| Formula | Space group | Functional | Result | lab value |
|---|---|---|---|---|
| NiPSe3 | R-3, no. 148 | r²SCAN+rVV10 | K_0 36 GPa | - |
| LaCo2Ga5 | Immm, no. 71 | r2SCAN | distance between the nearest cobalt and gallium atoms 2.26 Å; distance between the nearest lanthanum and gallium atoms 3.31 Å | - |
| Ag2GeF8 | C2/m, no. 12 | r²SCAN+rVV10 | Ag 4d PDOS per atom integrated over occupied states 9.3; band center ε_4d − E_VBM of occupied Ag states -2.26 eV; Ge 4s PDOS per atom integrated over occupied states 0.5; band center ε_4s − E_VBM of occupied Ge states -8.34 eV; Ge 4p PDOS per atom integrated over occupied states 0.7; band center ε_4p − E_VBM of occupied Ge states -5.42 eV | - |
| La2HfIr4Si3 | P-4m2 | r2SCAN | Drude plasma frequency 3.19 eV; v_F,rms 4.41 ×10⁵ m/s; ρ_0λ product 22.0 ×10⁻¹⁶ Ω m²; plasma frequency along the direction where it is lowest 2.41 eV; Drude plasma energy (maximum over directions) 3.52 eV; resistivity scaling figure of merit ρλ for the best axis 17.9 ×10⁻¹⁶ Ω m² | - |
| Na2YMnO4 | C2/c, no. 15 | r²SCAN+U shifted to the HSE06 gap | index of refraction at 589 nm for light polarized perpendicular to the ab-plane 1.81; refractive index for 589 nm light polarised parallel to the b-axis 1.96; real part of the refractive index for E ∥ a at 589 nm 2.01 | - |
| La6SbP3S2 | C2/m, no. 12 | r²SCAN+rVV10 | interband imaginary permittivity ε″ at 3 eV 6.3; interband imaginary permittivity ε″ at 5 eV 7.6 | - |
| Cu2MgMn3O8 | P4332 | r²SCAN + spin-orbit coupling | spin part of the magnetisation 0.73 T | CuMg0.5Mn1.5O4 (alloy, spinel, Fd-3m): saturation moment per atom 0.399 μB (4.2 K, treated at 900 C in O2, furnace cooled) |
| Tl3CeAc2Se6 | C2/m, no. 12 | r²SCAN+rVV10 | splitting between the top valence band and the next same-spin band 0.67 eV; absolute energy difference between the majority- and minority-spin VBMs 0.63 eV | - |